First-principles data

DFT-PBEsol predicts that AgInOS in P2/m (remark: doubtful: the cell's symmetry or starting geometry may have kept it from a lower structure) has a formation energy of -0.6 eV per atom.

hybrid DFT (HSE06) predicts that a neutral missing Sc atom (4-fold site) in S3Sc4 in Cmmm (28-atom cell, Sc-rich) (remark: doubtful: it includes the strain energy of another functional's geometry) has a formation energy of 1.6 eV.

r2SCAN+rVV10 predicts that a neutral O interstitial in MoTa in P4/nmm (32-atom cell, Ta-rich) (remark: doubtful: it includes the strain energy of another functional's geometry) has a formation energy of -2.1 eV.

r2SCAN+SOC predicts that Al4CuNbRu4 in Amm2 has a density of states within about 0.2 eV of the Fermi level of 0.316 states/eV per atom.

MS1 gives In2Ni6SbSn in P-6m2 a density of states within about 0.2 eV of the Fermi level of 0.572 states/eV per atom.

DFT (r2SCAN) gives Ga substituting for Al (site 1 of 2) in Al2B4N5As in Cm (1 in 8) a lattice constant a of 15.03 Å, a lattice constant b of 2.883 Å, a lattice constant c of 5.021 Å, a mean distance from the doped site to its 4 nearest neighbours of 1.888 Å and a change in volume per atom of 0.381 %.

hybrid DFT (HSE06) predicts that MoTa4V in P4/mmm has a density of states within about 0.2 eV of the Fermi level of 0.950 states/eV per atom.

DFT-PBEsol predicts that a neutral Mg antisite on the Ga site (5-fold site) in Ag4Ga3MgSr2 in P-4m2 (30-atom cell, from the pure elements) has a formation energy of 0.5 eV.

rVV10 predicts that MoSSe9Ta4 in R3m has a density of states within about 0.4 eV of the Fermi level of 0.570 states/eV per atom.

hybrid DFT (HSE06) gives a neutral Pt antisite on the Mo site in Ir3Mo2PtW2 in Pmm2 (32-atom cell, from the pure elements) (remark: doubtful: it includes the strain energy of another functional's geometry) a formation energy of 0.3 eV.

TM predicts that a sheet of VPtSe3Te in Pm (1 layer) has a density of states within about 0.2 eV of the Fermi level of 0.263 states/eV per atom, a spin polarisation near the Fermi level of 71.68 % and a largest spin moment on one atom of 1.171 μB.

DFT (r2SCAN) gives P substituting for O in Ba2HfNbO6 in I4/mmm (1 in 18) a substitution energy of 6.2 eV.

HSE06+D3 predicts that an atomically thin sheet of Hf2S3Se3Zr in P31m (1 layer) (remark: doubtful) has an electron affinity of 4.9 eV.

r2SCAN+SOC gives Mg4YCu in Cmmm a density of states within about 0.4 eV of the Fermi level of 0.498 states/eV per atom.

DFT (r2SCAN) gives Mo substituting for Ti in In3Ir2Ti3 in P-62m (1 in 9) a substitution energy of 1.8 eV.

PBEsol+D3(BJ) predicts that Sb substituting for Te (next to 1 Ga and 2 In) in ordered In0.125Ga0.875Te0.25Se0.75 in P1 (1 in 4) (remark: doubtful: it includes the strain energy of another functional's geometry) has a substitution energy of 1.0 eV.